Computed values

DFT-PBEsol run on AgNaF₆ (R3̄, no. 148), -1% strain applied along the [11̄00] axis finished: energy relative to the unstrained cell = 0.044 meV/atom, uniaxial stress, positive in tension = -0.094 GPa
CHGNet 0.3.0 (machine-learned potential) run on Pt₂Nb (Immm, no. 71), +3% [010] uniaxial strain, lateral dimensions fixed (remark: doubtful: it relaxed to a cell whose proportions differ from the given one's by over 8%) finished: energy relative to the unstrained cell = 11.47 meV/atom, uniaxial stress, positive in tension = 6.724 GPa
EAM (force field) run on Pd4Au (Immm), +1% biaxial strain in the (010) plane finished: energy relative to the unstrained cell = 1.053 meV/atom, mean in-plane stress, positive in tension = 1.072 GPa
SevenNet-0 (machine-learned potential) run on MgSnBr6 (R-3), +3% biaxial strain in the (0001) plane finished: energy relative to the unstrained cell = 4.295 meV/atom, mean in-plane stress, positive in tension = 0.592 GPa